- V₂Cr₃ [I4/mmm], +0.5% biaxial strain parallel to (110): DFT (PBEsol) computed band gap 0.00 eV
- HfTaAl2 [Cmmm], on the lattice of TiTaAl2: hybrid DFT (HSE06) computed band gap 0.00 eV
- Cs₂Mg₂SnTe₄ [C2/m]: DFT-LDA (remark: doubtful) electron band mass 0.35 m₀
- Ca₂CdZnSe₂S₂ [C2]: DFT (r2SCAN) computed band gap 2.25 eV
- CdHg₃STe₃ [R3m]: PET-MAD-S 1.6 (machine-learned potential) G_Hill 12.82 GPa, VRH Young's modulus 34.89 GPa, C11 63.83 GPa, C12 33.11 GPa, C13 28.37 GPa, C33 69.41 GPa
- NaRb₄NBr₂ [R3̄m]: MACE-MPA-0 (machine-learned potential) (remark: doubtful: it relaxed to a cell whose proportions differ from the given one's by over 8%) C11 11.94 GPa, C12 9.19 GPa, C13 8.25 GPa, C33 10.08 GPa, C44 7.69 GPa
- BaCaZnBi₂ [Cmc2₁], +1.5% biaxial strain parallel to (001): DFT (r2SCAN) cell volume per atom 34.1 Å^3/atom
- LuInOSe₂ [P4/nmm]: MACE-MPA-0 (machine-learned potential) (remark: without LO-TO splitting) maximum zone-center phonon frequency (no LO-TO splitting) 455 1/cm